Calculated properties

Crystal & System & Theory & Remark & log10 of the reactive sticking probability at 300 °C, assuming no blocking by the layer \\
\hline
reaction Mo(PhEt)2* → Mo(PhEt)* + PhEt* on Mo(110) precovered with 4.6 H per nm² & 1.75 nm² cell, PhEt: ethylbenzene & harmonic transition-state theory on optB88-vdW//rev-vdW-DF2 & the same calculation in rev-vdW-DF2 missed its lab check on clean surfaces' barriers; the path may rise further; any barrier to entering the layer is left out; only an estimate, as no saddle converged; may be too fast, as any rise to the separated fragments isn't counted & 0.0 \\